We ran B3LYP on Zn2SiS4 in I-42m and found that its energy of formation is -0.9 eV/atom.
We ran r2SCAN+U on BaMo3O10 in P21/c and found that its energy of formation is -2.2 eV/atom.